First-principles data

According to SevenNet-0 (machine-learned potential), LiY3Pd2Zn2 [No. 166] (remark: without LO-TO splitting) has a highest zone-center phonon frequency of 328 cm⁻¹.
At the LDA level, α-platinum dioxide [No. 164] (+3.6% biaxial (0001) strain at constant perpendicular cell length) shows a lowest optical phonon at the zone centre (negative if imaginary) of 479.8 cm⁻¹.